Simulation summary

When Sc diffusion along the [11̄00] symmetric tilt boundary with a (112̄2) boundary plane in hcp Ru is calculated with r²SCAN (remark: this method missed its lab check), the energy of substitutional Sc above the most favourable Sc configuration there is 0.00 eV and the ΔE(Sc_Ru–V_Ru) vs. the lowest-energy Sc configuration there is 1.52 eV.
When Sc diffusing along the Σ11 (113)[11̄0] STGB of fcc Rh is calculated with RPBE (remark: the same calculation in r2SCAN missed its lab check), the energy of substitutional Sc above the most favourable Sc configuration there is 0.00 eV and the ΔE(Sc_Rh–V_Rh) vs. the lowest-energy Sc configuration there is 0.71 eV.